## dried amorphous SiO2, with strained, exposed Si and 1.4 free OH per nm², reaction MoCl5 → MoCl4* + Cl* at a full inhibitor layer of aniline (bound by aniline → C6H6N* + H*; 1.4 per nm²), 1.45 nm² cell, gas at 10 Pa
transition-state theory on optB88-vdW//r2SCAN+rVV10 results
remark: not checked against measurements; one patch of a glass that a learned potential made; the slab has a lower form; with estimated vibrations
E_a(from adsorbed state, 400 °C) in the Arrhenius rate law: 1.44 eV
common logarithm of the forward reaction rate coefficient (per second, from the adsorbed state) at 400 °C: 2.4
log10 of the backward rate constant (s⁻¹) at 400 °C: 4.2
log10(forward TOF / s⁻¹) at 400 °C, without the back reaction: -2.7

## hydroxylated m-ZrO2(-111) (4.5 bridging OH/nm²) after adsorption of 6.0 HF/nm², 1.33 nm² cell
r2SCAN+rVV10 results
remark: a rebuilt layer, which a real surface needn't reach
initial-state mean Bader charge of the surface zirconium atoms that go on to bond 2 added F: 2.67 e
Q_Bader (mean, after modification) of surface Zr bonded to 2 added F: 2.72 e
initial mean bond distance to back-bonded O neighbours, intact bonds, for surface Zr that takes up 2 added F: 2.155 angstrom
mean Zr–O back-bond length after modification, intact back bonds of surface Zr bonded to 2 added F: 2.151 angstrom

## gaseous HfCpMe3⁺, doublet, cation of: (cyclopentadienyl)trimethylhafnium
ωB97X-D3(BJ) results
zero-point energy: 5.060 eV

## interstitial H2 in a-InGaZnO with In:Ga:Zn = 1:2:1, Fermi level at the conduction band minimum, against H2 gas
r²SCAN results
remark: a learned potential made the glass; not checked against measurements
standard deviation σ of the defect formation energy over sites neighbouring voids for intact H2 in the 0 charge state: 0.10 eV

## GeCl4 adsorbed on amorphous Al2O3 with 7.2 OH per nm², coverage 0.90 per nm², intact
rev-vdW-DF2//r2SCAN+rVV10 results
remark: not checked against measurements; one small patch, and a learned potential made the glass; the surface is metastable, as it has a lower form; a bond of the surface opens
energy of adsorption, negative when adsorption is favorable: -0.71 eV

## amorphous In-Ga-Zn oxide (In:Ga:Zn = 5:1:3), O atom (bonded to 2 In and 2 Zn; 2.65 Å from the defect) at interstitial H (charge +1; as a hydroxyl; nearest metals Zn at 2.3 Å, In at 2.6 Å, In at 2.7 Å, In at 2.8 Å and In at 2.9 Å)
LAK on r2SCAN geometries results
remark: such values missed their lab check; a learned potential made the glass; the sign means little, as η is near 1
C_Q (e²qQ/h) of ¹⁷O: 2.53 MHz

## SiC (carborundum) (space group P6_3mc), 4H polytype, in compression along [0001], other stresses relaxed
r²SCAN results
true compressive stress at 21.5% compression: 98.2 GPa
true compressive stress at 22% compression: 97.5 GPa

## aqueous Ge–Ge hydrolysis of the germanium model cluster Ge(GeH3)2(OH)–GeH3, 3 further explicit waters, in pure water, an alternative to the lowest path found, direct path with no adduct
LC-ωPBE-D3(BJ)/SMD//B3LYP-D4 results
remark: this method missed its lab check; the vibrations don't confirm a saddle; ωB97M-V's barriers for Ge and SiGe are far above those from measured etch rates
ΔG‡ at 25 °C (maximum rise in G from the reactants or any prior minimum): 159.0 kJ mol⁻¹

## wurtzite GaN with Li on 4.17% of the cation sites and P on 4.17% of the cation sites, stress-free, one quasi-random Ga44Li2P2N48 cell
HSE results
remark: not checked against measurements
a-axis lattice parameter: 3.173 angstrom
lattice parameter c: 5.160 angstrom

## gaseous bis(N,N'-diisopropylacetamidinato)magnesium (Mg(iPr-amd)2), C atom (bonded to 3 H and C; C-C 1.51 Å; one of 2 alike), isolated molecule
HSE06 ΔSCF on r2SCAN+rVV10 geometries results
remark: its lab check passed, but lacked some of these elements
C 1s binding energy (referenced to the vacuum level, calibrated to one measured line): 290.50 eV
C 1s chemical shift referenced to the carbon atom bonded to 4 H in the free CH4 molecule: -0.34 eV

## 5-layer stack of WSe2 in AbA BcB CbC BcB CbC stacking, sites lettered from the bottom, anions in capitals
rev-vdW-DF2 with spin-orbit coupling results
remark: not checked against measurements
E_CBM(0.56 Γ→K) − E_vac (top side): -4.100 eV
projected weight of the lowest-energy conduction band state on layer 1 from the bottom: 21 %
projected weight of the lowest-energy conduction band state on layer 2 from the bottom: 32 %
projected weight of the lowest-energy conduction band state on layer 3 from the bottom: 19 %
projected weight of the lowest-energy conduction band state on layer 4 from the bottom: 23 %
projected weight of the lowest-energy conduction band state on layer 5 from the bottom: 5 %

## amorphous InGaZnO4 of low density (4.75 g/cm³), In atom (bonded to 4 O; 3.59 Å from the defect) at an O vacancy holding one H (charge +1; as H on metal; the missing O was bonded to 2 In and 1 Ga; nearest metals Ga at 1.7 Å, In at 2.1 Å, Zn at 3.3 Å, In at 3.4 Å and In at 3.6 Å)
HSE06 on r2SCAN geometries results
remark: such values missed their lab check, which had only other elements; a learned potential made the glass; includes a lasting rearrangement of the glass
¹¹⁵In nuclear quadrupole coupling constant (C_Q): -207 MHz

## amorphous In-Ga-Zn-O (In:Ga:Zn = 2:1:1), O atom (bonded to 2 In, 1 Ga and 1 Zn; 3.26 Å from the defect) at interstitial H (charge -1; as H on metal; nearest metals Zn at 1.5 Å, Ga at 2.1 Å, In at 2.6 Å, In at 3.2 Å and Ga at 3.5 Å)
LAK on r2SCAN geometries results
remark: such values missed their lab check; a learned potential made the glass; usually not the lowest form at this charge
C_Q (e²qQ/h) of ¹⁷O: -3.77 MHz

## S-site Br in free-standing 2H-MoS2 single layer
HSE results
remark: such sites, shapes and spins missed their lab check
net spin polarization N_↑ − N_↓ in the +1 charge state: 0.0 μ_B
Br–Mo bond length to the nearest neighbor (q = +1): 2.58 angstrom
net Bader charge of Br in the +1 charge state: -0.35 e
net spin polarization N_↑ − N_↓ in the 0 charge state: 1 μ_B
Br–Mo bond length to the nearest neighbor (q = 0): 2.61 angstrom
net Bader charge of Br in the 0 charge state: -0.41 e

## Rh monomer on Ru(10-10)
transition-state theory on PBEsol results
remark: the same calculation in r2SCAN+rVV10 missed its lab check on barriers
adatom hop rate per path along the easy diffusion direction at 25 °C: 41000 s⁻¹
adatom hop rate per path along the easy diffusion direction at 100 °C: 1.8e+06 s⁻¹
adatom hop rate per path along the easy diffusion direction at 250 °C: 1.4e+08 s⁻¹
adatom hop rate per path along the easy diffusion direction at 400 °C: 1.6e+09 s⁻¹

## body-centered cubic wolfram
RPBE + Boltzmann transport results
phonon-limited electron mean free path at 295 K, calculated as ρλ divided by the phonon-limited resistivity: 15.7 nm
current-weighted electron MFP at 295 K: 17.6 nm

## gaseous GaCl2(NH2)⁺, doublet, cation of: amidodichlorogallium
ωB97X-D3(BJ) results
Ga–Cl distance (center to ligand): 2.061 angstrom
Ga–N interatomic distance: 2.023 angstrom
θ_Cl-Ga-Cl: 143 °
Cl-Ga-N bond angle: 108 °

## Sr-substituted polar orthorhombic HfO2 with Sr on 3.12% of cation sites and 1.56% of the O sites vacant to compensate it, (111) film at +3% biaxial strain, one quasi-random Hf31SrO63 cell, single domain, axis 1 the long one and 3 along the polarization as counted from fluorite
r2SCAN+rVV10 results
remark: not checked against measurements
C11: 219 GPa
C22: 358 GPa
C33: 360 GPa
C23: 100 GPa
C13: 47 GPa
C12: 77 GPa

## CH3C(CH3)NH on Si-terminated hexagonal MoSi2(10-11)
detailed balance with unit sticking on r2SCAN+rVV10//rev-vdW-DF2 results
remark: the same calculation in rev-vdW-DF2 missed its lab check on binding energies
log10 k_des (s⁻¹) at 200 °C: -2.8
log10 k_des (s⁻¹) at 300 °C: 1.0
log10 k_des (s⁻¹) at 400 °C: 3.7

## aqueous cleavage of the Si-N bond of Si(NHSiH3)3-NH2 (a cluster model of silicon nitride) by water (helped by NH4⁺), 3 further explicit waters, etchant at 1 mol/L, associative path
LC-ωPBE-D3(BJ)/SMD//B3LYP-D4 results
remark: this method missed its lab check; the vibrations don't confirm a saddle
Gibbs free energy difference ΔG at 25 °C of transition state 1 (Si-O formation accompanied by H transfer) with respect to the sum of the isolated reactants: 55.5 kJ mol⁻¹

## gas-phase reaction Cr(CO)5(PH3) → Cr(CO)5 + PH3
a collision-limit estimate on ωB97M-V//PBE0-D3(BJ) results
remark: not checked against measurements
log10(k∞,max/s⁻¹) at 200 °C: 3.0
log10(k∞,max/s⁻¹) at 300 °C: 5.6
log10(k∞,max/s⁻¹) at 400 °C: 7.5

## Ir(EtCp)(cod) adsorbed on Ir(111), cod: 1,5-cyclooctadiene
rev-vdW-DF2 results
adsorption-induced change in zero-point energy: -0.01 eV
Bader charge on the adsorbate (net): 0.36 e
work function change upon adsorption at one adsorbate per 1.61 nm²: -1.56 eV
maximum harmonic vibrational wavenumber of the adsorbate: 3129 cm^-1

## clean Mo(110) surface, HCOOH adsorbed, 1.12 nm² cell
r2SCAN+rVV10 results
adsorption-induced change in cell dipole moment, positive with the positive end outward: 0.25 e Å
change in work function upon adsorption: -0.43 eV
ΔZPE for adsorption: 0.00 eV
harmonic adsorption entropy at 250 °C and 1 bar: -187 J/(mol K)

## the gas-phase dissociative electron attachment e⁻ + Ga(OiPr)2 → Ga(OiPr) + OiPr⁻
B2GP-PLYP-D3(BJ)//ωB97X-D3(BJ) results
remark: not checked against measurements
thermodynamic threshold energy at 0 K: -0.10 eV

## the aqueous cleavage of the Si-O bond of Si(SiH3)3-OH (a cluster model of silicon) by HF with H3O⁺, 3 further explicit waters, etchant at 1 mol/L, its parts already together, direct path with no adduct
B3LYP-D4/C-PCM results
remark: this method missed its lab check
ΔG at 25 °C from the lower to the upper of the two points defining the ωB97M-V barrier: 55.8 kJ mol⁻¹

## reaction AlCpCl* → Al(Cp)* + Cl* on Al/Sc-terminated Al3Sc(111)
RPBE//rev-vdW-DF2 results
remark: the top lies below the separated reactants or products
E_a from the adsorbed reactant: -0.06 eV

## GaN(0001) (initially 0.75 ML OH + 0.25 ML H2O filling the Ga top sites) with 5.7 Br atoms per nm² in place of OH, reaction OH(surface) + 1/2 Br2(g) → Br(surface) + 1/2 O2(g) + 1/2 H2(g), 1.05 nm² cell
RPBE//r2SCAN+rVV10 results
remark: not checked against measurements; a rebuilt layer, which a real surface needn't reach; the polar slab has an unscreened field; the starting surface has a lower form
mean energy change of the reaction on going from zero to this coverage: 1.49 eV

## ordered Hf0.5Zr0.5O2 (space group Pc), C dopant on an O site, polar orthorhombic phase, Hf and Zr in alternate (001) planes, charge -1, spin 1/2, on the O site with 2 Hf and 2 Zr at a mean 2.19 Å, about C1 symmetry, nucleus: Zr with 6 O at 2.04 to 2.32 Å and 1 C at 2.19 Å, 2.19 Å from the atom with the most spin
HSE results
remark: this charge is never the stable one; the isotropic part lacks core polarization
⁹¹Zr anisotropic hyperfine coupling constant b (A∥ = a + 2b): -8.80 MHz

## gas-phase dissociative electron attachment e⁻ + TiCpH → TiCp⁻ + H
B2GP-PLYP-D3(BJ)//ωB97X-D3(BJ) results
remark: not checked against measurements; a ground state's spin is unsure
thermodynamic threshold energy at 0 K: 2.67 eV

## gas-phase reaction Sc(MeCp)3 → Sc(MeCp)2 + MeCp
a collision-limit estimate on PBE0-D3(BJ) results
remark: not checked against measurements
log10(k∞,max/s⁻¹) at 200 °C: -9.8
log10(k∞,max/s⁻¹) at 300 °C: -4.4
log10(k∞,max/s⁻¹) at 400 °C: -0.6

## TiN (100), bare, reaction [C2H3O2]* + MoCp2H2 → H* + [C2H3O2]MoH(C5H5)2* (MoCp2H2 = bis(cyclopentadienyl)dihydridomolybdenum) at a full inhibitor layer of acetic acid (bound by AcOH → C2H3O2* + ½ H2; 5.6 per nm²), less one molecule per cell,, 1.78 nm² cell
r2SCAN+rVV10 results
remark: not checked against measurements; from a constrained structure, not a true saddle; the constraint may raise the top
apparent activation energy relative to the separated reactants: 2.44 eV
reaction barrier from the adsorbed state: 3.64 eV

## the reaction Mo((CH3)3CNH)((CH3)3CN)(NH)* → Mo((CH3)3CN)2(NH)* + H* on Mo/N-terminated β-Mo2N(001)
optB88-vdW//rev-vdW-DF2 results
remark: this method puts whole depositions too far uphill
reaction energy with each species adsorbed separately: -0.21 eV